Simulation summary

[PET-MAD-S 1.6 (machine-learned potential)] Ga4P3As (space group Amm2): volume per atom = 20.8 Å³ per atom